Simulation summary

The reaction P=O + HF → P(F)-OH of one molecule with one P=O bond in phosphosilicate glass with one P to eight Si (modelled as Si32P4O74) (at one 1.45 Å bond picked as typical, with the attacked P bonded to O at 1.45, O at 1.55, O at 1.55 and O at 1.59 Å, and the double bond's O to 1 P, in the product) was studied in r2SCAN+rVV10 (remark: the glass is a bond-switching model), where its Bader effective charge of the P being attacked equals 3.82 e, its atoms-in-molecules (AIM) charge of the double bond's oxygen equals -1.42 e, its net atomic charge of the molecule's F from Bader analysis equals -0.82 e and its Bader effective charge of the H atom that undergoes transfer equals 0.67 e.
The reaction P-O + H2 → P-H + H-O of one molecule with one P-O bond in BPSG oxide with atomic ratios B/Si = 3/14 and P/Si = 2/14 (simulation cell Si28B6P4O75) (at the saddle point for cleavage of one representative 1.56 Å bond between the attacked P, bound to 4 O, and the leaving O, bridging 1 P and 1 Si at 143°) was studied in r2SCAN+rVV10 (remark: the glass is a bond-switching model; other bonds change too; the highest of 2 saddles; the H passes by way of another atom; a higher saddle may lie on the way), where its Bader effective charge of the P being attacked equals 3.73 e, its Bader charge of the leaving oxygen equals -1.61 e, its atoms-in-molecules (AIM) net charge of the molecule's attacking hydrogen equals -0.54 e and its Bader effective charge of the H atom that undergoes transfer equals 0.56 e.